First-principles data

PBE run on orthorhombic Zn₃Cd₃C₂Te₂ (space group #35) finished: DOS near EF (about ±0.2 eV) = 0.237 states/eV per atom